Formula; Symmetry; Case; Theory; Remark; Calculated band gap [eV]
Sr₄Ag(001); I4/m, no. 87; film 6.0 angstroms in thickness; DFT-r2SCAN; -; 0.00
TiTaNb₂N₄(110); P4mm, no. 99; film 8.6 angstroms in thickness; DFT-r2SCAN; -; 0.00
ScPd₅Ge₂; Immm, no. 71; -; DFT-HSE06; -; 0.00
Cs2Y2S3Te; P3m1; (11-20) surface, 8.3 Å film; DFT-HSE06; -; 2.85
MgScIrNi; F-43m, no. 216; -; vdW-DF3-opt2; -; 0.00
Cs₂InCrI₆; Fm-3m, no. 225; -; DFT-PBEsol; not the ground state; 0.54
RuCo₂PtAl₄; -; (11-20) thin film, parent-cubic {110} orientation, with a thickness of about 8 Å; DFT-HSE06; -; 0.00
LiNi2Si; Fm-3m; -; HISS; -; 0.00
Pt₂Pd₂Sn; C2/m, no. 12; -; DFT-HSE06; -; 0.00
ZnAlNO; Pca2₁, no. 29; -; DFT-HSE06; -; 3.64
Mn₂CoZn(110); P4mm, no. 99; film 6.0 angstroms in thickness; DFT-HSE06; -; 0.00
Rh₅Cu(010); C2/m, no. 12; film 5.6 angstroms in thickness; WC; -; 0.00